Crystal; Space group; System; Theory; Result
rhenium nitride tetrachloride; I4, tetragonal; 2 GPa; HISS; theoretical smallest direct gap 2.393 eV
Au2HgSiS2Se2; Fmm2; -; HISS+SOC; "theoretical smallest direct gap 0.839 eV; hole mass (harmonic mean over directions) 0.235 m_e"
Ga2Mg2Se3Te2; P-3m1, trigonal; using the Mg2Al2Se3Te2 cell parameters; HSE06+D3(BJ); theoretical smallest direct gap 2.197 eV
BeMgSi2As4; I-4, tetragonal; -; B1WC; theoretical smallest direct gap 1.871 eV